DFT results

Within DFT (r2SCAN), Sr4GaGe3 (Pmm2, orthorhombic) is found to have a minimum Ga–Ge interatomic distance of 2.63 Å, a Ge–Ge nearest-neighbor distance of 2.64 Å, a minimum Sr–Ge interatomic distance of 3.29 Å and a minimum Sr–Ga interatomic distance of 3.31 Å. V2FePd8 (C2/m, monoclinic) was studied in DFT (r2SCAN), where its net spin moment equals 0.01 μB/atom. Within r²SCAN+U, AlCrGeO6 (P42nm, tetragonal) is found to have an elastic modulus c11 of 326 GPa, an elastic modulus c12 of 197 GPa, an elastic modulus c13 of 158 GPa, an elastic modulus c33 of 509 GPa, an elastic modulus c44 of 157 GPa and an elastic modulus c66 of 236 GPa. Within DFT (r2SCAN), SrMn4P2 (Cmmm, orthorhombic) is found to have a ρλ product along the least favorable axis of 161 ×10⁻¹⁶ Ω m². Within DFT (r2SCAN), Nb4Rh5In (P4/mmm, tetragonal) (remark: metallic, and in good metals electrons carry most of the heat) is found to have a ratio of bulk to shear moduli (K/G) of 2.64, a longitudinal speed of sound of 5.62 km/s, a shear wave velocity of 2.82 km/s, an average speed of sound of 3.16 km/s, a characteristic Debye temperature Θ of 375 K and a minimum phonon thermal conductivity of 0.99 W/(m·K). Sc6Rh5Ge (Immm, orthorhombic) was studied in DFT (r2SCAN), where its minimum Sc–Rh interatomic distance equals 2.76 Å and its minimum Sc–Ge interatomic distance equals 2.82 Å. Within DFT (r2SCAN), Au6Zn8Sn (R-3, rhombohedral) is found to have a R at λ = 450 nm of 67 %, a R at λ = 550 nm of 65 %, a R at λ = 633 nm of 69 % and a R at λ = 650 nm of 70 %. Within DFT (r2SCAN), Zr3Ni2In3 (P-62m, hexagonal) is found to have a mean net atomic charge of Zr from Bader analysis of 1.42 e, a mean net atomic charge of Ni from Bader analysis of -1.29 e and a mean net atomic charge of In from Bader analysis of -0.56 e. Sc3Co2Al (P4/mmm, tetragonal) was studied in DFT (r2SCAN), where its lightness in the CIE L*a*b* color space equals 75, its a* value equals -2, its colour coordinate b* equals -4 and its metric chroma C*ab equals 5. LaNiRuAs2 (P4/nmm, tetragonal) was studied in DFT (r2SCAN), where its elastic modulus c11 equals 210 GPa, its elastic modulus c12 equals 118 GPa, its elastic modulus c13 equals 92.7 GPa, its elastic modulus c33 equals 213 GPa, its elastic modulus c44 equals 80.0 GPa and its elastic modulus c66 equals 74.0 GPa. Within r²SCAN+rVV10, Rb3CeP2Se8 (P21/c, monoclinic) is found to have a mean net atomic charge of Rb from Bader analysis of 0.82 e, a mean net atomic charge of Ce from Bader analysis of 1.82 e, a mean net atomic charge of P from Bader analysis of 0.53 e and a mean net atomic charge of Se from Bader analysis of -0.67 e. Within DFT (r2SCAN), TiTa3Mo2 (P4/mmm, tetragonal) (remark: metallic, and in good metals electrons carry most of the heat) is found to have an electronic thermal conductivity from the Wiedemann–Franz law at room temperature of 27 W/(m·K), a ratio of bulk to shear moduli (K/G) of 3.17, a longitudinal speed of sound of 4.70 km/s, a shear wave velocity of 2.22 km/s, an average speed of sound of 2.50 km/s, a characteristic Debye temperature Θ of 289 K and a minimum phonon thermal conductivity of 0.77 W/(m·K). Rb6IrF12 (R-3, rhombohedral) was studied in DFT (r2SCAN), where its saturation magnetization equals 0.075 T. Within DFT (r2SCAN), V4FeGe3 (I4/mcm, tetragonal) is found to have an E_form of -0.35 eV per atom. Within r²SCAN+U+rVV10, RbBa2CrCl8 (P-1) is found to have an antiferromagnetic-to-paramagnetic transition temperature of 1.9 K, a mean-field estimate of the ordering temperature of 5.1 K, a Weiss temperature θW of -4.9 K, a magnon band width of 0.89 meV and a speed of the fastest magnons of 0.77 km/s. Within r²SCAN+U, PbFe3(PO4)(SO4)(OH)6 (R3m, rhombohedral) is found to have a net spin moment of 0.00 μB/atom. CaRh2B2 (I4/mmm, tetragonal) was studied in DFT (r2SCAN), where its wavelength at the reflectance minimum equals 460 nm and its reflectance at the local minimum of the reflection spectrum equals 32 %. Within DFT (r2SCAN), the 155Gd nuclear gamma resonance (NGR) spectrum of Gd2Cu2O2TeS (P4mm, tetragonal) is found to have a mean isomer shift δ with respect to a source in SmPd3 of 0.53 mm/s. UVCl6 (C2/m, monoclinic) was studied in r²SCAN+U+rVV10, where its mean net atomic charge of U from Bader analysis equals 2.39 e, its mean net atomic charge of V from Bader analysis equals 1.49 e and its mean net atomic charge of Cl from Bader analysis equals -0.65 e. Ca2ScRh7P3 (I-4m2, tetragonal) was studied in DFT (r2SCAN), where its absorptive part of the interband relative permittivity at 0.5 eV equals 82, its absorptive part of the interband relative permittivity at 0.75 eV equals 55, its absorptive part of the interband relative permittivity at 1 eV equals 35, its absorptive part of the interband relative permittivity at 1.25 eV equals 31, its absorptive part of the interband relative permittivity at 1.5 eV equals 24 and its absorptive part of the interband relative permittivity at 2 eV equals 19. BaHgOsO6 (C2) was studied in DFT (r2SCAN), where its splitting of the top two valence bands equals 0.19 eV. Within r²SCAN+rVV10, Cs3In2Cl9 (R-3c, rhombohedral) is found to have a mean net atomic charge of Cs from Bader analysis of 0.88 e, a mean net atomic charge of In from Bader analysis of 1.73 e and a mean net atomic charge of Cl from Bader analysis of -0.68 e. Mg3IrPd2Ga3 (P-62m, hexagonal) was studied in DFT (r2SCAN), where its R at λ = 450 nm equals 48 %, its R at λ = 550 nm equals 57 %, its R at λ = 633 nm equals 70 % and its R at λ = 650 nm equals 71 %. Within r²SCAN+rVV10, Na3CdIn3Br8 (R-3m, rhombohedral) is found to have a centroid of the occupied Br 4p PDOS (E_VBM = 0) of -2.42 eV.